DFT results

Al2PtRh in #123
functional: PET-OMat-S (machine-learned potential)
Hill shear modulus: 78.32 GPa
Young's modulus E in the Hill approximation: 206.1 GPa
elastic constant C11: 271.8 GPa
elastic constant C12: 129.5 GPa
elastic constant C13: 156.7 GPa
elastic constant C33: 245.6 GPa

Mg6SSe4Te in #156
functional: MACE-MPA-0 (machine-learned potential)
Hill shear modulus: 16.28 GPa
Young's modulus E in the Hill approximation: 43.65 GPa
elastic constant C11: 69.41 GPa
elastic constant C12: 37.90 GPa
elastic constant C13: 32.10 GPa
elastic constant C33: 69.33 GPa

Al3Co3Ti2 in #166, cell parameters taken from Ti2Al3Pt3
functional: r2SCAN
Hill shear modulus: 56.73 GPa
Young's modulus E in the Hill approximation: 132.8 GPa
elastic constant C11: 173.0 GPa
elastic constant C12: 30.37 GPa
elastic constant C13: 27.90 GPa
elastic constant C33: 102.8 GPa

Ta4Sb2AsP in P-3m1
functional: SevenNet-0 (machine-learned potential)
Hill shear modulus: 20.13 GPa
Young's modulus E in the Hill approximation: 57.73 GPa
elastic constant C11: 152.8 GPa
elastic constant C12: 136.8 GPa
elastic constant C13: 143.7 GPa
elastic constant C33: 173.2 GPa

Zr2Pd2InP in I-42d
functional: PBEsol
Hill shear modulus: 52.71 GPa
Young's modulus E in the Hill approximation: 140.2 GPa
elastic constant C11: 194.3 GPa
elastic constant C12: 104.0 GPa
elastic constant C13: 113.1 GPa

CaCu4Sb12 in #204
functional: PET-OMat-S (machine-learned potential)
Hill shear modulus: 14.63 GPa
Young's modulus E in the Hill approximation: 40.56 GPa
elastic constant C11: 89.60 GPa
elastic constant C12: 43.93 GPa
elastic constant C44: 10.78 GPa
polycrystalline Poisson's ratio ν (Hill average): 0.386

CoLi5O2Se in #123
functional: PBEsol
Hill shear modulus: 26.23 GPa
Young's modulus E in the Hill approximation: 67.59 GPa
elastic constant C11: 90.76 GPa
elastic constant C12: 16.82 GPa
elastic constant C13: 38.53 GPa
elastic constant C33: 125.7 GPa

CuMn2Ni5 in #139
functional: MACE-MPA-0 (machine-learned potential)
Hill shear modulus: 93.85 GPa
Young's modulus E in the Hill approximation: 240.0 GPa
elastic constant C11: 322.8 GPa
elastic constant C12: 67.56 GPa
elastic constant C13: 143.4 GPa
elastic constant C33: 272.2 GPa

CGa2La2Mn2 in #12
functional: PET-OMat-S (machine-learned potential)
Hill shear modulus: 26.10 GPa
Young's modulus E in the Hill approximation: 68.03 GPa
polycrystalline Poisson's ratio ν (Hill average): 0.304
longitudinal sound speed in the polycrystalline material: 3.741 km s⁻¹
speed of sound (shear waves, polycrystal): 1.987 km s⁻¹
θ_D^el: 246.2 K

NaSeO4 in P-1
functional: MACE-MPA-0 (machine-learned potential)
Hill shear modulus: 14.01 GPa
Young's modulus E in the Hill approximation: 36.00 GPa
polycrystalline Poisson's ratio ν (Hill average): 0.285
longitudinal sound speed in the polycrystalline material: 3.919 km s⁻¹
speed of sound (shear waves, polycrystal): 2.151 km s⁻¹
θ_D^el: 288.4 K

CdMgS2 in #38
functional: r2SCAN
Hill shear modulus: 9.38 GPa
Young's modulus E in the Hill approximation: 25.33 GPa
polycrystalline Poisson's ratio ν (Hill average): 0.350
longitudinal sound speed in the polycrystalline material: 3.506 km s⁻¹
speed of sound (shear waves, polycrystal): 1.685 km s⁻¹

YTiCu6 in Pmm2
functional: SevenNet-l3i5 (machine-learned potential)
Hill shear modulus: 25.53 GPa
Young's modulus E in the Hill approximation: 70.63 GPa
polycrystalline Poisson's ratio ν (Hill average): 0.383
longitudinal sound speed in the polycrystalline material: 4.292 km s⁻¹
speed of sound (shear waves, polycrystal): 1.868 km s⁻¹
θ_D^el: 256.4 K